Simulation summary

formula & space group & method & remark & result \\
\hline
Zr3Te2S4 & P3m1, #156 & r²SCAN+rVV10 & - & elastic shear modulus 21.3 GPa; Young's modulus (Y) 52.5 GPa; transverse contraction ratio 0.23; calculated density 4.76 g cm⁻³; bulk modulus under hydrostatic loading 27.7 GPa; universal anisotropy index A^U 3.3 \\
CeCd & P4/mmm, #123 & r2SCAN & - & nearest-neighbour bond length d(Ce–Cd) 3.37 Å \\
RbMn4O8 & C2/m, #12 & HSE06 & - & calculated VBM–CBM gap 0.00 eV \\
Hf6RuSi2 & P-62m, #189 & r2SCAN & - & L* 77; color coordinate a* 4; CIE b* 1; colour coordinate C* (CIELAB) 4 \\
Hf2CoIr & Fm-3m & r2SCAN & - & normalized volume derivative of the magnetic moment, (V/M)(dM/dV) 0.78; bulk modulus under hydrostatic loading 185 GPa \\
YNiSi3 & Cmmm & r2SCAN & - & bulk modulus B0 128 GPa \\
Ti2Ni4Ga3 & C2/m, #12 & r2SCAN & - & nearest-neighbour bond length d(Ni–Ga) 2.42 Å; nearest-neighbour bond length d(Ti–Ni) 2.42 Å \\
C12H13ClO & Cc & r²SCAN+rVV10 shifted to the HSE06 gap & - & long-wavelength index of refraction 1.76; electronic contribution to the dielectric constant 3.10; index of refraction at 589 nm 1.83; optical anisotropy Δn in the long-wavelength limit 0.328; birefringence Δn at 589 nm 0.410; νd 14 \\
RbCeMgBr6 & P-31c, #163 & r²SCAN+U & - & E_f -2.01 eV per atom \\
Sr2MnHfS5 & Cmc21 & r2SCAN & - & 44 component of the elastic stiffness tensor in Voigt notation 27.1 GPa; 55 component of the elastic stiffness tensor in Voigt notation 29.0 GPa; 66 component of the elastic stiffness tensor in Voigt notation 31.1 GPa \\
Sc3Ni7Cu2 & R-3m, #166 & r2SCAN & - & ωp 2.74 eV; root-mean-square Fermi velocity 2.36 ×10⁵ m/s; ρ0 × λ 16.7 ×10⁻¹⁶ Ω m²; ħω_p,min 2.51 eV; maximum plasma energy ħω_p 2.85 eV; resistivity scaling figure of merit ρλ for the best axis 16.2 ×10⁻¹⁶ Ω m² \\
Bi5Sb2O12 & C2/m, #12 & r2SCAN & - & interband ε2 at 3 eV 0.57; interband ε2 at 5 eV 6.2 \\
Cs2PmUSe4 & P2/m, #10 & r²SCAN+rVV10 & 4f levels left out & N(EF) including spin-orbit coupling 0.05 per eV per atom \\
Mn2PuO6 & Pnnm, #58 & HSE06 & - & maximum absolute site-projected moment within Mn spheres 3.35 μ_B; maximum absolute site-projected moment within Pu spheres 2.03 μ_B; maximum absolute site-projected moment within O spheres 0.11 μ_B \\
Ta5Nb4Mo & P4/mmm, #123 & r2SCAN & - & volume per atom 17.8 Å³/atom \\
CsSF5 & P2_1/m, #11 & r2SCAN & - & E_f -2.14 eV per atom \\